{"formula": "CsNa2CuSe2", "sg": "P4mm", "case": "on the lattice of CsNa2CuTe2", "xc": "DFT-LDA", "theoretical direct band gap [eV]": 0.473}
{"formula": "N4Si3", "sg": "Fd-3m, no. 227", "case": "on the lattice of Ge3N4", "xc": "B3LYP", "theoretical direct band gap [eV]": 4.536, "measured": "unstrained N4Si3 (γ, spinel, Fd-3m): band gap = 5.05 eV (direct)"}